Simulation summary

crystal, system, method, Hirshfeld α − β electron population of the N(CH₃)₂ fragment
gaseous SnCl3(NMe2)⁻, "doublet, anion of: trichloro(dimethylamido)tin", ωB97X-D3(BJ), 0.06